According to r²SCAN, the point defect Naᵢ in tungsten mononitride (Pm-3m) has a Bader charge of Na of 0.80 e, a magnetic moment of Na of 0 μB, a relaxation volume of 5.5 Å³ and a shortest Na-N distance of 2.12 Å.